Computed values

According to r²SCAN + transition-state theory, H_i in a-In-Hf-O (In:Hf = 5:1) (remark: a learned potential made the glass; the activation energy is too high, to judge by measurements on In-Ga-Zn oxides) has a standard deviation over samples of the activation energy of the defect's diffusivity (charge +1, 100 to 400 °C) of 0.22 eV.